Computed values

hybrid DFT (HSE06) run on zircon-type ScVO4 in #141 finished: magnetic moment = 0.00 μB/atom
DFT (r2SCAN) run on Tl3VSe4 in #217 finished: shear modulus = 8 GPa, Young's modulus = 21 GPa
DFT-PBEsol run on Zr4Rh2N in Fd-3m finished: magnetic moment = 0.00 μB/atom
DFT (r2SCAN) run on K2Ag4Se3 in #12 finished: bulk modulus = 33 GPa
r²SCAN+rVV10 run on (11-22) Sc5CuIn3 surface in #193 finished: surface energy = 1.40 J/m2
DFT (r2SCAN) run on Ba4TiNb9O18 in #123 finished: magnetic moment = 0.00 μB/atom
DFT (r2SCAN) run on Mo9NiSi6 in I-42m, (301) surface, no spin finished: surface energy = 2.59 J/m2
r²SCAN0 run on Lu8Y7MoO24 in #164 finished: magnetic moment = 0.00 μB/atom
DFT (r2SCAN) run on (001) YZrGa surface in #139 finished: surface energy = 0.87 J/m2
DFT (r2SCAN) run on Bi4Mg8ZnO18 in #143, NSP calculation finished: volume = 11.5 Å³/atom
DFT (r2SCAN) run on (310) NdCu4Al8 surface in #139 finished: surface energy = 1.30 J/m2
DFT (r2SCAN) run on Y36CrMo5O72 in #2 finished: magnetic moment = 0.00 μB/atom